Calculated properties

Task: estimate the r2SCAN+rVV10 result for In2Se3 (P-3m1).
Answer: mass density 5.99 g/cm^3, energy relative to the most stable decomposition products 20 meV atom⁻¹ and atomization energy per atom 3.33 eV atom⁻¹
When In2Se3 (phase not stated) is measured, the density is 5.67 g/cm³ (300 K) and the cohesive energy is 3.05 eV per atom (heats of formation).

Task: estimate the DFT (r2SCAN) result for In2MoO3 (P3).
Answer: mass density 6.21 g/cm^3, energy relative to the most stable decomposition products 93 meV atom⁻¹, atomization energy per atom 4.64 eV atom⁻¹ and density of states at the Fermi energy 0.22 per eV per atom

Q: What does DFT (r2SCAN) give for Nb3V2Te4 (C2/m, #12)?
A: The mass density is 7.03 g/cm^3, the energy relative to the most stable decomposition products is 52 meV atom⁻¹ and the atomization energy per atom is 4.66 eV atom⁻¹.

Task: estimate the r2SCAN+U+rVV10 result for FeReF7 (Pmmm).
Answer: mass density 5.24 g/cm^3 and energy relative to the most stable decomposition products 181 meV atom⁻¹

Q: What does r2SCAN+U give for CdInSnMoO6 (R3, #146)?
A: The mass density is 7.14 g/cm^3 and the energy relative to the most stable decomposition products is 37 meV atom⁻¹.

Task: estimate the DFT (r2SCAN) result for Li6Ba6In6NHOF36 (P1).
Answer: mass density 4.57 g/cm^3, energy relative to the most stable decomposition products 130 meV atom⁻¹ and atomization energy per atom 4.48 eV atom⁻¹

Q: What does DFT (r2SCAN) give for Ba2O(O2) (C2/m)?
A: The mass density is 5.69 g/cm^3 and the atomization energy per atom is 4.87 eV atom⁻¹.

Q: What does DFT (r2SCAN) give for MnSi (P4/mmm, #123)?
A: The mass density is 5.84 g/cm^3, the atomization energy per atom is 4.15 eV atom⁻¹ and the density of states at the Fermi energy is 0.285 per eV per atom.
As measured, MnSi (P213) has a density of 5.9 g/cm³ (288 K).

Task: estimate the r2SCAN+rVV10 result for TaPtTe3 (P2_1/m, #11).
Answer: mass density 9.29 g/cm^3, energy relative to the most stable decomposition products 46 meV atom⁻¹, atomization energy per atom 4.82 eV atom⁻¹ and density of states at the Fermi energy 0.15 per eV per atom

Task: estimate the r2SCAN+rVV10 result for GeMo2O7 (P2_1, #4).
Answer: mass density 5.84 g/cm^3, energy relative to the most stable decomposition products 33 meV atom⁻¹, atomization energy per atom 5.63 eV atom⁻¹ and density of states at the Fermi energy 0.11 per eV per atom

Q: What does DFT (r2SCAN) give for CuZr2O5 (C2, #5)?
A: The mass density is 5.90 g/cm^3, the energy relative to the most stable decomposition products is 57 meV atom⁻¹ and the atomization energy per atom is 6.63 eV atom⁻¹.

Q: What does DFT (r2SCAN) give for K4BN2Cl (Pmm2, #25)?
A: The mass density is 1.99 g/cm^3, the energy relative to the most stable decomposition products is 26 meV atom⁻¹ and the atomization energy per atom is 3.52 eV atom⁻¹.

Task: estimate the DFT (r2SCAN) result for TiSi2N4 (Pnma, #62).
Answer: mass density 3.26 g/cm^3, energy relative to the most stable decomposition products 96 meV atom⁻¹ and atomization energy per atom 6.07 eV atom⁻¹

Task: estimate the DFT (r2SCAN) result for CsClO4 (I4_1/amd, #141).
Answer: mass density 3.46 g/cm^3, energy relative to the most stable decomposition products 18 meV atom⁻¹ and atomization energy per atom 2.97 eV atom⁻¹
Measurements on CsClO4 (orthorhombic, Pnma) find a density of 3.327 g/cm³ (277 K).

Task: estimate the DFT (r2SCAN) result for Ti3ON3 (I-43m).
Answer: mass density 4.49 g/cm^3, energy relative to the most stable decomposition products 58 meV atom⁻¹, atomization energy per atom 6.54 eV atom⁻¹ and density of states at the Fermi energy 0.20 per eV per atom

Q: What does DFT (r2SCAN) give for LuScFe8B2 (P6/mmm, #191)?
A: The mass density is 7.59 g/cm^3, the energy relative to the most stable decomposition products is 79 meV atom⁻¹, the atomization energy per atom is 5.01 eV atom⁻¹ and the density of states at the Fermi energy is 0.37 per eV per atom.